We ran DFT (r2SCAN) on the Al-Mo pair (Al on Cu's site and Mo on Cu's site) in Cu in Fm-3m (108-site supercell, 2.64 Å apart, on lattice sites 2.53 Å apart, sharing 4 host neighbours) and found that its d<sub>min</sub>(Mo-Cu) is 2.55 angstrom and its distance of the molybdenum atom from its nominal lattice position is 0.04 angstrom.